Task: estimate the mBEEF result for silicon-site silver (Ag_Si) (site 1 of 3) in Fe11Si5 in Pm-3m, No. 221 (sublattice concentration 1/10).
Answer: density of states within about 0.4 eV of the Fermi level 0.579 states/eV per atom, spin polarisation near the Fermi level 27.93 %, net spin moment of the cell 27.17 μB and largest spin moment on one atom 2.766 μB

Task: estimate the DFT-r2SCAN result for Pd substituting for Rh in TiRh3 in Pm-3m (1 in 24).
Answer: density of states within about 0.4 eV of the Fermi level 0.818 states/eV per atom

Task: estimate the DFT-r2SCAN result for neutral hydrogen in an interstitial position (H_i) in Zr7Te in Fm-3m, No. 225 (supercell of 32 atoms).
Answer: density of states within about 0.4 eV of the Fermi level 1.086 states/eV per atom

Q: What does DFT-HSE06 give for a neutral hafnium antisite on the zirconium site (Hf_Zr) in ordered Hf0.5Zr0.5Ge in R-3m, No. 166 (supercell of 28 atoms)?
A: The density of states within about 0.4 eV of the Fermi level is 0.188 states/eV per atom.

Task: estimate the v2-sregTM result for a neutral N vacancy in Mg4In2N in I41/amd (28-atom cell).
Answer: density of states within about 0.4 eV of the Fermi level 0.257 states/eV per atom

Q: What does TM give for Sc2GeSe in R-3m, No. 166?
A: The density of states within about 0.4 eV of the Fermi level is 0.257 states/eV per atom.

Q: What does r2SCAN+D3(BJ) give for Hf2Ti2Te5SSe2 in P1, No. 1?
A: The density of states within about 0.4 eV of the Fermi level is 0.324 states/eV per atom and the energy of mixing from HfTiS3Se and HfTiTe3Se in the Cm structure is 19.52 meV/atom.

Q: What does DFT (LDA) give for a neutral vacant antimony site (Va_Sb) (site 1 of 2) in ordered InAs0.4Sb0.6 in C2/m, No. 12 (supercell of 30 atoms)?
A: The density of states within about 0.4 eV of the Fermi level is 0.466 states/eV per atom.